Calculated properties

silica (space group #40), sulfur atom occupying an oxygen lattice site (site 1 of 3), 1 of 32 replaced by DFT (LDA) (remark: doubtful: it includes the strain energy of another functional's geometry) => substitution energy 3.95 eV
Cs2PdSb2 (space group #15), platinum atom occupying a palladium lattice site, 1 of 6 replaced by LAK (remark: doubtful: it includes the strain energy of another functional's geometry) => substitution energy -0.23 eV
TlSe-type In0.5Ga0.5Te, selenium atom occupying a gallium lattice site, 1 of 8 replaced by DFT-HSE06 (remark: doubtful: it includes the strain energy of another functional's geometry) => substitution energy 2.84 eV
CrPt6In (space group P4/mmm), Nb substituting for Cr, 1 in 4 by DFT-PBEsol => substitution energy -2.35 eV
H2MoO3Cl2 (space group #31), tungsten atom occupying a molybdenum lattice site, 1 of 4 replaced by rev-vdW-DF2 => substitution energy -0.44 eV
Sc2ZrS3 (space group #194), molybdenum atom occupying a zirconium lattice site, 1 of 6 replaced by N12 (remark: doubtful: it includes the strain energy of another functional's geometry) => substitution energy 3.24 eV
Ti2PtNiSi2 (space group #160), niobium atom occupying a titanium lattice site (10-fold site), 1 of 8 replaced by DFT-r2SCAN => substitution energy 1.29 eV
RbGaSbH (space group #156), silicon atom occupying an antimony lattice site, 1 of 9 replaced by PET-MAD-S 1.6 (machine-learned potential) => substitution energy 1.63 eV
La2Ir3CuAl4 (space group #21), gallium atom occupying an aluminum lattice site (site 2 of 3), 1 of 12 replaced by DFT-HSE06 => substitution energy 0.19 eV
Ti6CSb (space group #148), lead atom occupying an antimony lattice site, 1 of 4 replaced by SG4 (remark: doubtful: it includes the strain energy of another functional's geometry) => substitution energy 1.29 eV
chromium silicon telluride (space group #148), germanium atom occupying a silicon lattice site, 1 of 6 replaced by SevenNet-0+D3(BJ) (machine-learned potential) => substitution energy 0.11 eV
Sc2Ir3Rh3B4 (space group #10), platinum atom occupying an iridium lattice site (site 1 of 2), 1 of 6 replaced by DFT-PBEsol => substitution energy 0.04 eV
Ti13Nb3 (space group #38), tantalum atom occupying a titanium lattice site (site 1 of 7), 1 of 26 replaced by PET-OMAD-S (machine-learned potential) (remark: doubtful: it relaxed to a cell whose proportions differ from the given one's by over 8%) => substitution energy 0.15 eV
L12 FePd3, molybdenum atom occupying an iron lattice site, 1 of 8 replaced by optB86b-vdW (remark: doubtful: it includes the strain energy of another functional's geometry) => substitution energy 0.12 eV
BaIn2Sb (space group #99), germanium atom occupying an indium lattice site, 1 of 16 replaced by r2SCAN+SOC (remark: doubtful: it includes the strain energy of another functional's geometry) => substitution energy 0.90 eV
In5AlPSb5 (space group P1), Cd substituting for In (site 2 of 5), 1 in 20 by AM05 (remark: doubtful: it includes the strain energy of another functional's geometry) => substitution energy 0.33 eV
Ga2NP (space group #8), cadmium atom occupying a gallium lattice site (site 1 of 6), 1 of 12 replaced by PET-MAD-S 1.6 (machine-learned potential) => substitution energy 1.36 eV
Mg3BN3 (space group P4/mmm), Pb substituting for B, 1 in 8 by PET-OMat-S (machine-learned potential) => substitution energy 6.79 eV
IrCo4Cu3Al8 (space group Pmm2), Pd substituting for Cu (next to 8 Al, 5 Cu and 1 Ir), 1 in 6 by DFT-r2SCAN (remark: doubtful) => substitution energy -1.27 eV
Ti2InN (space group #194), tin atom occupying an indium lattice site, 1 of 8 replaced by optB88-vdW (remark: doubtful: it includes the strain energy of another functional's geometry) => substitution energy -0.03 eV
Cd2SnO4 (space group Pbam), Al substituting for Sn, 1 in 4 by DFT-r2SCAN => substitution energy -1.03 eV
Sr3NBi (space group #194), oxygen atom occupying a nitrogen lattice site, 1 of 6 replaced by optPBE-vdW (remark: doubtful: it includes the strain energy of another functional's geometry) => substitution energy -3.49 eV
SrMg2Cu2Sn2 (space group #166), silver atom occupying a magnesium lattice site, 1 of 8 replaced by DFT-HSE06 => substitution energy 0.26 eV
L12 Pt3Sn, gallium atom occupying a tin lattice site, 1 of 8 replaced by MACE-MPA-0 (machine-learned potential) => substitution energy -0.23 eV